First-principles data

Pnma PtSi(100) on Pnma Sr2Si(010); r²SCAN+rVV10 with HSE06 band edges (remark: this method failed a lab check: a barrier's change between two metals on one substrate); Φ_Bn 0.0177 eV; Φ_Bp 0.774 eV
Ru2Si on Si(001), with segregated Te; r²SCAN with HSE06 band edges (remark: this method failed a lab check: a barrier's change on adding atoms); Φ_Bn 0.237 eV; Φ_Bp 0.882 eV